Simulation summary

| Formula | Symmetry | Case | Functional | Remark | Result |
|---|---|---|---|---|---|
| amorphous La₂O₃ with one added Ru atom | - | in the +3 charge state, mean over the most stable site of each cell | r2SCAN meta-GGA | this method missed its lab check; a learned potential made the glass | distance between Ru and the closest atom 1.99 Å |
| one excess Ru atom in amorphous Si-rich silicon nitride (SiN) hydrogenated to 13 at.% H | - | in the +2 charge state, mean over the most stable site of each cell | r2SCAN meta-GGA | this method missed its lab check; the glass is a bond-switching model | distance between Ru and the closest atom 1.65 Å |
| extra Ru atom in phosphosilicate glass with one P to eight Si | - | in the +2 charge state, mean over the most stable site of each cell | r2SCAN meta-GGA | this method missed its lab check; the glass is a bond-switching model | distance between Ru and the closest atom 1.98 Å |
| sp²-bonded a-BN with one extra Ru atom | - | in the +2 charge state, mean over the most stable site of each cell | r2SCAN meta-GGA | this method missed its lab check; the glass is a bond-switching model | distance between Ru and the closest atom 2.04 Å |
| W | Im-3m | Ru_W at the 1/2⟨111⟩ screw dislocation, dislocation with b = 1/2⟨111⟩ lying along ⟨111⟩, defect–image distance 8.2 Å along the line | DFT (PBEsol) | - | distance between Ru and its closest neighboring atom at the core 2.65 Å; Löwdin Q(Ru), core site 0.15 e; distance from the dislocation core center to the most stable site 1.5 Å; excess Voronoi volume of its most stable site in the clean dislocation core 3.4 % |
| amorphous Hf₂Si₂O₅N₂ with one added Ru atom | - | in the +1 charge state, mean over the most stable site of each cell | r2SCAN meta-GGA | this method missed its lab check; a learned potential made the glass | distance between Ru and the closest atom 2.08 Å |
| amorphous Al₂SiO₅ with one added Ru atom | - | in the +2 charge state, mean over the most stable site of each cell | r2SCAN meta-GGA | this method missed its lab check; a learned potential made the glass | distance between Ru and the closest atom 2.02 Å |
| Co | P6₃/mmc | substitutional Ru solute on the Co site at the core of a basal-slip ⟨a⟩ edge dislocation, b = 1/3⟨11-20⟩, line direction ⟨1-100⟩, slip plane (0001), one defect per 8.7 Å of dislocation line | RPBE | - | distance between Ru and its closest neighboring atom at the core 2.5 Å; Löwdin Q(Ru), core site -0.22 e; Hirshfeld magnetic moment of Ru at the dislocation core 0.79 μ_B; distance from the dislocation core center to the most stable site 4.3 Å; excess Voronoi volume of its most stable site in the clean dislocation core 6.7 % |
| an extra Ru atom in amorphous Zn2SiO4 | - | charge -1, mean over cells' lowest sites | r2SCAN meta-GGA | this method missed its lab check; a learned potential made the glass; charge or spin leaves the guest in some cells | distance between Ru and the closest atom 1.99 Å |
| interstitial Ru in organosilicate glass (SiCOH) with CH₂ making up a quarter of the inter-silicon bridges | - | in the +3 charge state, mean over the most stable site of each cell | r2SCAN meta-GGA | this method missed its lab check; the glass is a bond-switching model; an electronic state is unsure | distance between Ru and the closest atom 1.99 Å |